{"formula": "cleavage of iodine from surface-bound TiI4, with TiI3 and I both staying adsorbed, on Al3Ti(110) terminated by aluminum", "xc": "optB88-vdW//rev-vdW-DF2", "remark": "this method puts whole depositions too far uphill", "ΔE_r (each adsorbed species calculated separately) [eV]": -0.08}
{"formula": "reaction Ni(tmeda)Cl* → NiCl* + tmeda* on Al/Ni-terminated NiAl(110)", "case": "tmeda: tetramethylethylenediamine", "xc": "rev-vdW-DF2", "remark": "this method puts whole depositions too far uphill", "ΔE_r (each adsorbed species calculated separately) [eV]": 0.26}
{"formula": "reaction MoCp2Cl2* + Al* → MoCp2Cl* + AlCl* on Mo(110)", "xc": "rev-vdW-DF2", "remark": "this method puts whole depositions too far uphill", "ΔE_r (each adsorbed species calculated separately) [eV]": -2.93}
{"formula": "the reaction AlBr2* → AlBr* + Br* on W(110)", "xc": "optB88-vdW//rev-vdW-DF2", "remark": "this method puts whole depositions too far uphill; a bond is so stretched that an adsorbate may be little more than its pieces", "ΔE_r (each adsorbed species calculated separately) [eV]": -0.38}
{"formula": "C–Si bond cleavage in chemisorbed SiC, leaving C and Si adatoms on Ir(111)", "xc": "RPBE//rev-vdW-DF2", "remark": "not checked against measurements", "ΔE_r (each adsorbed species calculated separately) [eV]": -0.49}
{"formula": "the reaction cyclo[CCHCHCHCH]* → cyclo[CCCHCHCH]* + H* on Si-terminated Mo3Si(110)", "xc": "rev-vdW-DF2", "remark": "not checked against measurements", "ΔE_r (each adsorbed species calculated separately) [eV]": 0.49}
{"formula": "bare Cu(111)", "case": "reaction EtI → I* + C2H5* (EtI = iodoethane), 0.88 nm² cell", "xc": "RPBE//r2SCAN+rVV10", "remark": "not checked against measurements", "adsorbed-product state energy with respect to the isolated reactants [eV]": -0.14}
{"formula": "GaN(0001), with three F for every four top Ga atoms", "case": "etch step *GaF2 + *N + HF(g) + HF(g) → *GaF2-F + *N-H + HF(g) (HF splitting its H-F bond over GaF2 and N, with a second HF as the proton's relay), A = 1.05 nm² per surface cell", "xc": "RPBE//r2SCAN+rVV10", "remark": "not checked against measurements; other bonds change too; the polar slab has an unscreened field; the product isn't quite the equation's", "E_rxn, isolated reactants to isolated products [eV]": -0.15, "energy of the adsorbed products relative to the separated reactants, before desorption [eV]": -0.19, "reaction energy of the product desorption step [eV]": 0.04}
{"formula": "RhCl(CO)* → Rh(CO)* + Cl* on Rh(111)", "xc": "RPBE//rev-vdW-DF2", "remark": "this method puts whole depositions too far uphill", "ΔE_r (each adsorbed species calculated separately) [eV]": 0.37}
{"formula": "methylated amorphous SiO2 with 2.8 Si-CH3/nm² and 1.4 OH/nm² (model of SiOCH)", "case": "reaction O-H* + SiH2(NEt2)2 → O-SiH2(NEt2)* + HNEt2 (SiH2(NEt2)2 = bis(diethylamino)silane), slab cell with a surface area of 1.45 nm²", "xc": "HSE06-D3(BJ)//r2SCAN+rVV10", "remark": "not checked against measurements; one patch of a glass that a learned potential made; the slab may have a lower form", "adsorbed-product state energy with respect to the isolated reactants [eV]": -1.32, "ΔE, separated reactants → separated products [eV]": -1.03, "byproduct desorption energy, E_des [eV]": 0.29}
{"formula": "reaction C5H6* → C5H5* + H* on the Ru(10-11) surface", "xc": "r2SCAN+rVV10//rev-vdW-DF2", "remark": "not checked against measurements", "ΔE_r (each adsorbed species calculated separately) [eV]": -0.70}
{"formula": "cleavage of hydrogen from surface-bound Si3H8, with SiH3SiH2SiH2 and H both staying adsorbed, on CoSi2(111) terminated by silicon", "xc": "r2SCAN+rVV10//rev-vdW-DF2", "remark": "not checked against measurements; an adsorbed state has a lower form, perhaps behind a barrier; a pose with a barely broken bond is lower", "ΔE_r (each adsorbed species calculated separately) [eV]": -1.30}
{"formula": "the reaction CH3NC* → CH2NC* + H* on Co/Si-terminated CoSi(100)", "xc": "rev-vdW-DF2", "remark": "not checked against measurements", "ΔE_r (each adsorbed species calculated separately) [eV]": 0.58}
{"formula": "a-SiCN:H (39 at.% H, Si36N22C28H54)", "case": "reaction Si-H + HBr → Si-Br + H2 of one molecule with one Si-H bond, mean from a sample of 3 typical bonds", "xc": "r2SCAN+rVV10", "remark": "this method missed its lab check on reaction energies; the glass is a bond-switching model", "reaction energy (relative to the gas-phase molecule and pristine glass, by-product in the gas phase, negative if exothermic) [eV]": -0.79}
{"formula": "otherwise clean silicon (001)-(2×1) surface", "case": "reaction SiH3* → SiH2* + H* (decomposition of an adsorbed fragment; the group's H moves to a surface Si atom that is three or more bonds from its site, and its Si atom bonds to a surface Si atom that is two bonds from its site) at the two atoms of one dimer (Si-SiH3 and Si-H), lateral cell area of 2.36 nm²", "xc": "RPBE//r2SCAN+rVV10", "remark": "not checked against measurements; a bare dimer is flat rather than buckled in some state", "Δ_rE [eV]": -0.26, "reaction energy into the product at the optimal site identified [eV]": -0.67}
{"formula": "SiClI2* → SiClI* + I* on the Si-terminated tetragonal WSi2(112) surface", "xc": "optB88-vdW//rev-vdW-DF2", "remark": "not checked against measurements", "ΔE_r (each adsorbed species calculated separately) [eV]": -0.45}
{"formula": "reaction Al(C2H5)(Cp)* → Al(C2H5)* + (Cp)* on Al-terminated RuAl(100)", "xc": "rev-vdW-DF2", "remark": "this method puts whole depositions too far uphill", "ΔE_r (each adsorbed species calculated separately) [eV]": 0.33}
{"formula": "*NH3 + *F → *NH2 + *HF on MoSi2(10-11) (hexagonal, Si-terminated)", "xc": "rev-vdW-DF2", "remark": "not checked against measurements", "ΔE_r (each adsorbed species calculated separately) [eV]": 0.70}
{"formula": "amorphous HfO2 with 6.7 OH/nm²", "case": "reaction Hf(MeCp)2Me2 → Hf(MeCp)2Me* + Me* (Hf(MeCp)2Me2 = dimethylbis(methylcyclopentadienyl)hafnium), slab cell with a surface area of 1.19 nm²", "xc": "ωB97M-V//r2SCAN+rVV10", "remark": "not checked against measurements; one patch of a glass that a learned potential made; other bonds change too", "adsorbed-product state energy with respect to the isolated reactants (with annealing of the surface) [eV]": -1.25}
{"formula": "hydrogen-passivated (2×1) reconstruction of the germanium (001) surface, outside the reaction site", "case": "reaction SiH3* + H* → SiH2* + H2(g) (elimination from an adsorbed fragment; the group's H leaves with the other site's H) at the two atoms of one dimer (Ge-SiH3 and Ge-H), lateral cell area of 2.56 nm²", "xc": "RPBE//r2SCAN+rVV10", "remark": "not checked against measurements; the path's product lies well above the lowest", "pre-desorption reaction energy (to adsorbed products) [eV]": 2.07}
{"formula": "clean (100) surface of TiN", "case": "reaction AlMe2(OiPr) → AlMe(OiPr)* + Me* (AlMe2(OiPr) = isopropoxodimethylaluminium), slab cell with a surface area of 1.16 nm²", "xc": "RPBE//r2SCAN+rVV10", "remark": "not checked against measurements", "adsorbed-product state energy with respect to the isolated reactants [eV]": 0.54}
{"formula": "reaction TaH2(Cp)* → TaH(Cp)* + H* on N-terminated ε-TaN(10-11)", "xc": "r2SCAN+rVV10//rev-vdW-DF2", "remark": "this method puts whole depositions too far uphill", "ΔE_r (each adsorbed species calculated separately) [eV]": -0.01}
{"formula": "reaction AlCpI2* → AlCpI* + I* on Al/Rh-terminated RhAl(110)", "xc": "optB88-vdW//rev-vdW-DF2", "remark": "this method puts whole depositions too far uphill", "ΔE_r (each adsorbed species calculated separately) [eV]": -0.48}
{"formula": "elementary step *Al(acac)I → *Al(acac) + *I on the Al/Ir termination of IrAl(110)", "case": "acac: acetylacetonate", "xc": "rev-vdW-DF2", "remark": "this method puts whole depositions too far uphill", "ΔE_r (each adsorbed species calculated separately) [eV]": -0.29}